First-principles data

Ba19In9N9(100) surface [C2/m] by r2SCAN+rVV10 → surface formation energy 0.57 J/m2
CaO3 [Aea2] by r2SCAN meta-GGA → ρ 3.03 g/cm³, formation energy with respect to competing phases 90 meV/atom, cohesive energy of the solid 4.17 eV per atom